Simulation summary

1. CdTbCsTe3 [Cmcm, orthorhombic]: r²SCAN+rVV10 elongation of the equilibrium morphology 1.06, Wulff shape flatness 1.59, Wulff area ratio A_{hkl}/A_total for the dominant form 30 %, weighted surface energy of the Wulff shape 0.39 J/m^2, ΔEf (5 nm particle) -1.187 eV atom⁻¹, sphericity of the Wulff shape 0.886
2. In3Sc2 [P4/m, tetragonal]: r2SCAN shear modulus 42 GPa, Young's modulus of elasticity 104 GPa
3. ordered Mg0.25Zn0.75Se (102) surface [I-42m, tetragonal]: RPBE RPBE adsorption energy of H 1.89 eV
4. DyCoO3 [Pnma], (121) surface, on: anion: r²SCAN+U adsorption energy of atomic hydrogen on a surface anion -2.10 eV
5. ordered Hf0.5Zr0.5Se0.5S2.5 [Pm, monoclinic]: r2SCAN density 4.78 g/cm³, decomposition energy (negative if stable) 18 meV atom⁻¹, cohesive energy per atom 5.04 eV atom⁻¹
6. IrZrHf (311) surface [Fmmm, orthorhombic]: r2SCAN (remark: on (311), O next to Hf and Zr, H to Hf and Ir) final-state energy for H2O dissociation onto adjacent sites (r2SCAN) -3.36 eV
7. α-sodium metaaluminate: r2SCAN formation enthalpy -2.8 eV atom⁻¹; vs expt.: NaAlO2 (Pna21): formation enthalpy = -1137.3 kJ/mol (298 K)
8. NiYP [P63/mmc, hexagonal]: r2SCAN net magnetization 0.0 μ_B/atom
9. PtCo8 (001) surface [Cmcm, orthorhombic]: r²SCAN+rVV10 work function φ 5.0 eV
10. VHfO4 [P2/c, monoclinic]: r²SCANh calculated smallest valence-to-conduction band separation at the same k-point 2.16 eV, density 7.97 g/cm³, decomposition energy (negative if stable) 9 meV atom⁻¹
11. ZnTi4N2 (001) surface [Cmcm, orthorhombic]: r2SCAN surface energy σ 2.3 J/m^2
12. rubidium tetrafluoroferrate(III) [P4/mmm, tetragonal]: r²SCAN+U net magnetization 0.0 μ_B/atom
13. Eu4CaO5 [I4/m, tetragonal]: r2SCAN formation enthalpy -3.0 eV atom⁻¹
14. Al4Ag8Pr (100) surface [I4/mmm, tetragonal]: RPBE RPBE adsorption energy of H -0.15 eV
15. HgAu5Sr [I-4m2, tetragonal]: r2SCAN atomic volume 21 Å³ per atom
16. Hf3Fe2Si3 [Cmcm]: r²SCAN+rVV10 net magnetization 0.0 μ_B/atom
17. platinum ditelluride [P-3m1, trigonal]: r²SCAN+rVV10 bulk modulus B0 57 GPa
18. Zn7Hg8CuO16 (110) surface [C2/m, monoclinic]: r2SCAN surface energy σ 0.8 J/m^2
19. MoNb2Ti3B4 [Amm2, orthorhombic]: r2SCAN density 6.57 g/cm³, decomposition energy (negative if stable) 32 meV atom⁻¹, cohesive energy per atom 6.43 eV atom⁻¹, DOS at the Fermi level 0.55 per eV per atom
20. Bi2Sc3Te [C2/m, monoclinic]: r2SCAN elongation of the equilibrium morphology 1, Wulff shape flatness 1, weighted surface energy of the Wulff shape 0.436 J/m^2, ΔEf (5 nm particle) -0.893 eV atom⁻¹, sphericity of the Wulff shape 0.81
21. CsNbN2 [Fd-3m]: r²SCAN+rVV10 bulk modulus B0 106 GPa
22. RuTh3Te2 [C2/m, monoclinic]: r2SCAN density 9.45 g/cm³, decomposition energy (negative if stable) -16 meV atom⁻¹, cohesive energy per atom 5.89 eV atom⁻¹, DOS at the Fermi level 0.68 per eV per atom
23. GdCo2Ni2B [Cmmm], (110) surface: r2SCAN surface energy σ 2.0 J/m^2
24. Ni7CoSi8 (01-2) surface [P-1, triclinic], treated as non-magnetic: PBEsol work function φ 4.7 eV